DFT results

| Compound | Symmetry | System | Functional | Result |
|---|---|---|---|---|
| Hg<sub>2</sub>STe | No. 115 | - | DFT-LDA | θ<sub>D</sub>^el 131.7 K |
| Cu3Au-type Ni<sub>3</sub>Pt | - | neutral interstitial C atom (C<sub>i</sub>), simulation box of 32 atoms | GGA-PBE | maximum atomic displacement in the host lattice 0.055 angstrom |